Calculated properties

With r²SCAN+rVV10 with HSE06 band edges, we obtain for monoclinic HfTe3 (001)/orthorhombic Zn2SnO4 (001) [spinel (100)] (remark: this method failed a lab check: a barrier's change between two metals on one substrate) an electron barrier of 1.29 eV and a hole barrier of 1.52 eV.
Calculations on CuAu-I-type MnPt (110)/orthorhombic BaB2Se6 (001) with r²SCAN+rVV10 with HSE06 band edges (remark: this method failed a lab check: a barrier's change between two metals on one substrate) yield an electron barrier of 1.96 eV and a hole barrier of 0.633 eV.